Calculated properties

| Formula | Case | Method | Remark | ¹⁷O quadrupole coupling C_Q (eQV_zz/h) [MHz] |
|---|---|---|---|---|
| non-crystalline InGaZnO<sub>4</sub> | O atom (bonded to 1 In and 2 Zn; to 1 In and 3 Zn without the defect; 3.75 Å from the defect) at an O vacancy holding one H (charge +1; as H on metal; the missing O was bonded to 1 Ga and 2 Zn; nearest metals Zn at 1.9 Å, Zn at 2.1 Å, Ga at 2.1 Å, Zn at 2.8 Å and In at 3.3 Å) | LAK on r²SCAN geometries | such values missed their lab check; a learned potential made the glass; includes a lasting rearrangement of the glass | 4.37 |